Computed values

amorphous HfO2 with 6.7 OH groups/nm², surface Hf atom (bonded to 6 O, and to O of the adsorbate; 3.1 Å below the adsorbate-free surface's top heavy atom) beside the adsorbed product of the step O-H* + AlMe2(OiPr) → O-AlMe(OiPr)* + CH4, coverage 0.84 per nm²
functional: r2SCAN on r2SCAN+rVV10 geometries
remark: one small patch, and a learned potential made the glass; the product may have lower forms
net Bader charge of the hafnium atom in the ground state: 2.68 e
atoms-in-molecules (AIM) charge on Hf with the core vacancy present and its charge counted: 2.81 e